Computed values

Calculations on Cs3BAs2 [C2/c] with r²SCAN+rVV10 yield a bulk modulus K of 16 GPa.
Calculations on B4As3P [Pmn21] with r2SCAN yield a bulk modulus K of 148 GPa.